W2GeSiO8 in I-4 / SevenNet-l3i5 (machine-learned potential) / wavenumber of the lowest-lying optical phonon at the Brillouin zone centre (negative if imaginary): 85.81 cm⁻¹
trigonal Al3 As1 P2 in P3m1, ε_[0001] = +1%, uniaxial / DFT-PBE / wavenumber of the lowest-lying optical phonon at the Brillouin zone centre (negative if imaginary): 54.01 cm⁻¹ / average high-frequency dielectric constant: 8.615
monoclinic Hf1 Pt1 S4 in P2/m, -3.6% biaxial (100) strain at constant perpendicular cell length / PBE+D3(BJ) / wavenumber of the lowest-lying optical phonon at the Brillouin zone centre (negative if imaginary): -87.58 cm⁻¹
monoclinic O4 Si1 Sn1 in P2 / DFT-PBE / wavenumber of the lowest-lying optical phonon at the Brillouin zone centre (negative if imaginary): 41.85 cm⁻¹ / average high-frequency dielectric constant: 2.946 / zero-frequency electronic refractive index (directional average): 1.716
SnGeS3Se in Ima2 / SevenNet-0 (machine-learned potential) / wavenumber of the lowest-lying optical phonon at the Brillouin zone centre (negative if imaginary): 45.41 cm⁻¹
Cd4S3Se in Pmm2, +0.8% biaxial strain in the (001) plane / MACE-MPA-0 (machine-learned potential) / wavenumber of the lowest-lying optical phonon at the Brillouin zone centre (negative if imaginary): 38.73 cm⁻¹
cubic perovskite CaSnO3 in Pm-3m / DFT-PBEsol / wavenumber of the lowest-lying optical phonon at the Brillouin zone centre (negative if imaginary): -140.7 cm⁻¹
B1 lead(II) telluride, -1.5% biaxial (110) strain at constant perpendicular cell length / DFT-PBE / wavenumber of the lowest-lying optical phonon at the Brillouin zone centre (negative if imaginary): 35.10 cm⁻¹
tetragonal Ag2 K2 Se1 Te1 in P4mm / DFT-PBE / wavenumber of the lowest-lying optical phonon at the Brillouin zone centre (negative if imaginary): 11.25 cm⁻¹
trigonal Hg2 Se3 Te3 Zn4 in P3m1 / SevenNet-l3i5 (machine-learned potential) / wavenumber of the lowest-lying optical phonon at the Brillouin zone centre (negative if imaginary): 18.31 cm⁻¹
GeSi3 in R3m / PET-OMAD-S (machine-learned potential) / wavenumber of the lowest-lying optical phonon at the Brillouin zone centre (negative if imaginary): 84.54 cm⁻¹
tetragonal Bi1 Ge2 Li1 O6 in P4/mmm, under 9 GPa pressure / DFT (r2SCAN) / wavenumber of the lowest-lying optical phonon at the Brillouin zone centre (negative if imaginary): -217.0 cm⁻¹
trigonal Ge1 Si5 in P3m1, under 1 GPa pressure / DFT-PBEsol / wavenumber of the lowest-lying optical phonon at the Brillouin zone centre (negative if imaginary): 79.70 cm⁻¹
tetragonal hafnia, ε_[100] = -1.5%, uniaxial / PET-OMAD-S (machine-learned potential) / wavenumber of the lowest-lying optical phonon at the Brillouin zone centre (negative if imaginary): 45.06 cm⁻¹
tetragonal Ge1 Si6 Sn1 in P-42m / SevenNet-l3i5 (machine-learned potential) / wavenumber of the lowest-lying optical phonon at the Brillouin zone centre (negative if imaginary): 97.07 cm⁻¹
ZrN in P63/mmc / DFT-PBEsol / wavenumber of the lowest-lying optical phonon at the Brillouin zone centre (negative if imaginary): 183.9 cm⁻¹